Simulation summary

Crystal, Case, Functional, Remark, "Shortest interfacial N-Ti bond, adsorbate N to substrate Ti [Å]"
HNEt2 adsorbed on bare TiN(100), "coverage 0.86 per nm², intact", vdW-DF2, -, 2.46
NH3 on clean Ti(0001), molecularly adsorbed at 0.84 per nm², rev-vdW-DF2, the program warned about an electronic state, 2.20